Calculated properties

When a (110) slab of MoFe2Al [Fm-3m, no. 225] (film 8.2 angstroms in thickness) is calculated with PBEsol (remark: not the ground state), the surface energy is 2.6 J/m². When a (110) slab of Ir3PtAl4 [P4/mmm, no. 123] (film 10.3 angstroms in thickness) is calculated with LDA (remark: doubtful: it includes the strain energy of another functional's geometry), the surface energy is 2.5 J/m². We ran r2SCAN on a (100) slab of ordered Mg0.4Cd0.4Hg0.2Te [Imm2, no. 44] (film 4.6 angstroms in thickness) and found that its surface energy is 0.2 J/m². When a (110) slab of TiNb2Ru3 [P4/mmm, no. 123] (film 8.6 angstroms in thickness) is calculated with PBEsol, the surface energy is 2.5 J/m². We ran PBEsol on a (110) slab of Sr3Pd2Ge4 [C2/m, no. 12] (film 7.8 angstroms in thickness) and found that its surface energy is 1.0 J/m². When the (0001) surface of Pt2AgTe3 [P-3m1] (10.3 Å film) is calculated with PBEsol, the surface energy is 0.2 J/m². We ran PBEsol on a (11-20) slab of CaLa2ZrO6 [R-3, no. 148] (film 11.9 angstroms in thickness) and found that its surface energy is 0.9 J/m². We ran PBEsol on the (11-20) surface of PtPdNi2 [R-3m] (4.0 Å film) and found that its surface energy is 2.3 J/m². When a (100) slab of HgTl4S2 [P-1, no. 2] (film 11.6 angstroms in thickness) is calculated with vdW-DF-C09 (remark: doubtful: it includes the strain energy of another functional's geometry), the surface energy is 0.3 J/m². When a (110) slab of TaW2Mo [Fm-3m, no. 225] (film 4.5 angstroms in thickness) is calculated with SOGGA (remark: doubtful: it includes the strain energy of another functional's geometry), the surface energy is 3.4 J/m². When a (001) slab of Nb6Mo5Pt [Immm, no. 71] (film 20.3 angstroms in thickness) is calculated with HSE12 (remark: doubtful: it includes the strain energy of another functional's geometry), the surface energy is 3.3 J/m². We ran r2SCAN+rVV10 on a (110) slab of ScPdAg [I4mm, no. 107] (film 9.7 angstroms in thickness) (remark: doubtful: it includes the strain energy of another functional's geometry) and found that its surface energy is 1.4 J/m².